Computed values

amorphous InGaZnO4 (cooled at 270 K/ps), In atom (bonded to 6 O; to 5 O without the defect; 2.59 Å from the defect) at interstitial H (charge -1; as a hydroxyl; nearest metals Zn at 2.4 Å, Zn at 2.4 Å, In at 2.5 Å, Ga at 2.6 Å and In at 2.6 Å) by LAK on r2SCAN geometries (remark: such values missed their lab check, which had only other elements; a learned potential made the glass; metals trap two of the electrons, and in HSE06 such forms are almost never as stable as charge +1; the sign means little, as η is near 1) -> ¹¹⁵In nuclear quadrupole coupling constant (C_Q) -130 MHz